a-InGaZnO4 with 6.9 OH/nm², reaction O-Sn(iPr)(NMe2)2* + H2O → O-Sn(iPr)(NMe2)(OH)* + HNMe2 (co-reactant's ligand exchange; following O-H* + Sn(iPr)(NMe2)3 → O-Sn(iPr)(NMe2)2* + HNMe2; the grafted Sn is bonded to two O of the surface), cell cross-section 1.16 nm² parallel to the surface
functional: r2SCAN+rVV10
remark: one patch of a glass that a learned potential made
Sn-O bond length of the newly formed bond in the product: 1.99 Å